Calculated properties

Crystal, Symmetry, Method, Remark, Energy of mixing from ScAsO3 and ScPO3 in the R3m structure [meV/atom]
Sc₂AsPO₆, R3m, HSE06 hybrid DFT, doubtful: it includes the strain energy of another functional's geometry, 4.234